Formula & System & Functional & Remark & Result \\
\hline
the aqueous equilibrium [Cu(C3H4N2)2(H2O)4]²⁺ + C3H4N2 ⇌ [Cu(C3H4N2)3(H2O)2]²⁺ + 2 H2O & ligand, in any protonation state: imidazole & PBE0-D3(BJ)/SMD//B3LYP-D4 with no outer waters & the same calculation in ωB97M-V/SMD missed its lab check; the method's mean absolute error on like measurements is 10.0 log units & log10 K_assoc at T = 25 °C 6.5 \\
[Ga(H2O)6]³⁺(aq) + C9H6NO⁻(aq) ⇌ [Ga(C9H6NO)(H2O)4]²⁺(aq) + 2 H2O & ligand, in any protonation state: 8-hydroxyquinolinate & ωB97M-V/C-PCM//B3LYP-D4 with no outer waters & the same calculation in ωB97M-V/SMD missed its lab check & log10 K_assoc at T = 25 °C 37.5 \\
reaction [Fe(C3H4N2)(H2O)5]²⁺ + C3H4N2 ⇌ [Fe(C3H4N2)2(H2O)4]²⁺ + H2O in aqueous solution & ligand, in any protonation state: imidazole & r2SCAN-D4/SMD//B3LYP-D4 with 12 explicit outer waters & the same calculation in ωB97M-V/SMD missed its lab check; the method's mean absolute error on like measurements is 2.9 log units & log10 K_assoc at T = 25 °C 1.0 \\
complex-formation equilibrium La(C2O4)(H2O)7⁺ + C2O4²⁻ = La(C2O4)2(H2O)4⁻ + 3 H2O in aqueous medium & ligand, in any protonation state: oxalate & PBE0-D3(BJ)/SMD//B3LYP-D4 with no outer waters & the same calculation in ωB97M-V/SMD missed its lab check; the method's mean absolute error on like measurements is 10.0 log units & log10 K_assoc at T = 25 °C 9.3 \\
coordination of the H2PO4⁻ anion to [Ru(H2PO4)2(H2O)4]⁺ in water to yield neutral [Ru(H2PO4)3(H2O)3] and release one H2O & ligand, in any protonation state: phosphate & r2SCAN-D4/SMD//B3LYP-D4 with 12 explicit outer waters & the same calculation in ωB97M-V/SMD missed its lab check; the method's mean absolute error on like measurements is 2.9 log units & log10 K_assoc at T = 25 °C -2.4 \\
addition of one C2H4NO2⁻ ligand to [Hg(C2H5NO2)(OH)(H2O)]⁺ in water to form neutral [Hg(C2H4NO2)2] with loss of 2 H2O & ligand, in any protonation state: glycinate & ωB97M-V/SMD//B3LYP-D4 with 12 explicit outer waters & this method missed its lab check; the method's mean absolute error on like measurements is 2.5 log units & log10 K_assoc at T = 25 °C 9.5; ΔG° of reaction at 25 °C -54.3 kJ/mol \\
aqueous complexation of [Cu(C2H8N2)2(H2O)2]²⁺ by C2H8N2 yielding [Cu(C2H8N2)3]²⁺ + 2 H2O & ligand, in any protonation state: ethylenediamine & r2SCAN-D4/SMD//B3LYP-D4 with no outer waters & the same calculation in ωB97M-V/SMD missed its lab check; the method's mean absolute error on like measurements is 10.1 log units & log10 K_assoc at T = 25 °C 1.2 \\
[Ga(H2O)6]³⁺(aq) + C6H12NO4⁻(aq) ⇌ [Ga(C6H12NO4)(H2O)2]²⁺(aq) + 4 H2O & ligand, in any protonation state: bicinate & ωB97M-V/SMD//B3LYP-D4 with 12 explicit outer waters & this method missed its lab check; the method's mean absolute error on like measurements is 2.5 log units & log10 K_assoc at T = 25 °C 11.7; ΔG° of reaction at 25 °C -66.9 kJ/mol \\
solution-phase equilibrium H3SiO4⁻ + [Ba(H2O)9]²⁺ ⇌ [Ba(H3SiO4)(H2O)8]⁺ + H2O (solvent: water) & ligand, in any protonation state: silicate & LC-ωPBE-D3(BJ)/SMD//B3LYP-D4 with no outer waters & the same calculation in ωB97M-V/SMD missed its lab check; the method's mean absolute error on like measurements is 10.4 log units & log10 K_assoc at T = 25 °C 3.7 \\
aqueous complexation of [Ni(H2O)6]²⁺ by C6H18N4 yielding [Ni(C6H18N4)(H2O)2]²⁺ + 4 H2O & ligand, in any protonation state: triethylenetetramine & r2SCAN-D4/SMD//B3LYP-D4 with 12 explicit outer waters & the same calculation in ωB97M-V/SMD missed its lab check; the method's mean absolute error on like measurements is 2.9 log units & log10 K_assoc at T = 25 °C 20.6 \\
aqueous equilibrium [Ag(S2O3)(H2O)]⁻ + S2O3²⁻ ⇌ [Ag(S2O3)2]³⁻ + H2O & ligand, in any protonation state: thiosulfate & ωB97M-V/SMD//B3LYP-D4 with 12 explicit outer waters & this method missed its lab check; the method's mean absolute error on like measurements is 2.5 log units & log10 K_assoc at T = 25 °C 9.7; ΔG° of reaction at 25 °C -55.6 kJ/mol \\
the aqueous equilibrium [VO(H2O)5]²⁺ + NO3⁻ ⇌ [VO(NO3)(H2O)4]⁺ + H2O & ligand, in any protonation state: nitrate & ωB97M-V/SMD//B3LYP-D4 with 12 explicit outer waters & this method missed its lab check; the method's mean absolute error on like measurements is 2.5 log units; a structure keeps a stray imaginary mode & log10 K_assoc at T = 25 °C 1.8; ΔG° of reaction at 25 °C -10.3 kJ/mol \\